Formula  Symmetry  Case  Functional  m_e* [m0]
Na3HF2  C2/m  +0.8% uniaxial strain along [100]  rev-vdW-DF2  1.03
In2GeSiO7  Cm  -  PBE+D3  0.29